First-principles data

Task: estimate the RPBE//rev-vdW-DF2 result for the H-transfer step from adsorbed CH2CO to the Ru(10-11) surface, CH2CO* → CHCO* + H*.
Answer: Ea from the adsorbed reactant 0.60 eV and saddle-point energy with respect to the gaseous reactant -0.90 eV

Q: What does optB88-vdW//rev-vdW-DF2 give for the H-transfer step from adsorbed BH3 to the Mo(321) surface, BH3* → BH2* + H* (remark: the same calculation in rev-vdW-DF2 missed its lab check)?
A: The Ea from the adsorbed reactant is 0.05 eV and the saddle-point energy with respect to the gaseous reactant is -2.59 eV.